r²SCAN+U run on monoclinic Ba3CdCo2O6 (space group No. 5) finished: G = 27 GPa, Young's modulus E = 74 GPa
r²SCAN run on CdGe3Te4 (space group R3m) finished: G = 19 GPa, Young's modulus E = 47 GPa
r²SCAN run on HfZrRuPtSnTe (space group Pmm2) finished: G = 65 GPa, Young's modulus E = 169 GPa
r²SCAN run on TiTaW2 (space group Fm-3m) finished: G = 67 GPa, Young's modulus E = 184 GPa
r²SCAN run on perovskite CaFeO3 (space group No. 62) finished: G = 89 GPa, Young's modulus E = 229 GPa
r²SCAN+U+rVV10 run on Be2Ni3O8 (space group R-3m) finished: G = 111 GPa, Young's modulus E = 275 GPa
r²SCAN run on trigonal LaCoTeO6 (space group No. 149) finished: G = 62 GPa, Young's modulus E = 165 GPa
GGA-PBEsol run on YCl2 (space group P63/mmc) finished: G = 7 GPa, Young's modulus E = 17 GPa
r²SCAN run on hexagonal Ti3SiN2 (space group No. 194) finished: G = 138 GPa, Young's modulus E = 342 GPa
r²SCAN run on orthorhombic RhSbSe (space group No. 61) finished: G = 69 GPa, Young's modulus E = 175 GPa
r²SCAN+U run on K2Fe(SeO3)2 (space group R-3m) finished: G = 19 GPa, Young's modulus E = 52 GPa
r²SCAN+rVV10 run on monoclinic TlLaW2O8 (space group No. 15) finished: G = 41 GPa, Young's modulus E = 108 GPa
r²SCAN+rVV10 run on Ag2In2Te3S (space group C2) finished: G = 14 GPa, Young's modulus E = 37 GPa
r²SCAN+U+rVV10 run on KCoO2 (space group I-42d) finished: G = 30 GPa, Young's modulus E = 78 GPa
r²SCAN run on cubic Ta2O3N (space group No. 224) finished: G = 84 GPa, Young's modulus E = 232 GPa
r²SCAN+rVV10 run on tetragonal InAsS4 (space group No. 82) finished: G = 12 GPa, Young's modulus E = 31 GPa
r²SCAN+rVV10 run on trigonal Ni2Zr3S6 (space group No. 157) finished: G = 52 GPa, Young's modulus E = 132 GPa
r²SCAN run on monoclinic Cs2LuGaO4 (space group No. 9) finished: G = 20 GPa, Young's modulus E = 49 GPa
r²SCAN+rVV10 run on rhombohedral InSI (space group No. 160) finished: G = 14 GPa, Young's modulus E = 35 GPa
r²SCAN run on CsPtIrTe3 (space group C2/m) finished: G = 14 GPa, Young's modulus E = 39 GPa
r²SCAN run on NaLi2In3Se3S3 (space group P31m) finished: G = 23 GPa, Young's modulus E = 58 GPa
r²SCAN run on orthorhombic TaW2B (space group No. 63) finished: G = 188 GPa, Young's modulus E = 470 GPa
GGA-PBEsol run on Ac2O3 (space group C2/m) finished: G = 43 GPa, Young's modulus E = 114 GPa
r²SCAN run on trigonal Ba3Ge4Si2 (space group No. 157) finished: G = 34 GPa, Young's modulus E = 84 GPa